Computed values

Mg3 O4 Zn1 (Pm, #6); SevenNet-0 (machine-learned potential); ΔE_mix vs. R3m ZnO and R3m MgO: -10.74 meV per atom